Computed values

Formula & System & Theory & Remark & +1/-1 trap level above the valence band edge of 4H-SiC [eV] \\
\hline
H_i near the SiO2/4H-SiC(0001) and (000-1) interfaces (structure model 3) & 0.1 Å into the amorphous SiO2 from interface 2, the C face, (000-1), of 4H-SiC against SiO2, bonded to 1 C at charge +1, bonded to 1 Si at charge -1 & HISS & one site in one model; its depth differs with its charge; the same calculation in HSE06 missed its lab check & 2.67 \\